| formula | functional | computed self-trapped electron level above the VBM (any SOC correction included in the gap) [eV] |
|---|---|---|
| smirnite (Bi2O5Te) | derived from HSE06, and from the study of self-trapping (r2SCAN+rVV10, with the carrier's self-interaction removed), with any spin-orbit correction | 2.31 |